Calculated properties

## BaRh₂GeP (I4mm)
WC results
density of states within about 0.2 eV of the Fermi level: 0.415 states/eV per atom

## L12 Mn3Ge (Pm-3m), +2% biaxial strain in the (001) plane
HSEsol results
calculated band gap: 0.00 eV
measured: unstrained Mn3Ge (phase not stated): band gap = 0 eV (a metal, no gap)

## Y₂TeH₄ (R3̄m)
r2SCAN meta-GGA results
lowest optical phonon at the zone centre (negative if imaginary): 107.4 cm⁻¹
mean electronic relative permittivity: 8.265
long-wavelength refractive index (mean over directions): 2.875

## Ba₂BO₃Br (P321)
GGA-PBEsol results
formation energy: -2.71 eV/atom

## Sr3La3P3TeSe2 (Cm)
MS0 results
volume: 30.6 Å³/atom

## Mg2Zn2S3Te (Amm2), -2.4% uniaxial strain along [010]
HSE06 hybrid DFT results
volume: 23.4 Å³/atom

## RbKAuAs (P2₁/m)
MACE-MPA-0 (machine-learned potential) results
bulk modulus: 19 GPa

## Li₂BeS₂ (Ibam)
GGA-PBEsol results
calculated band gap: 3.93 eV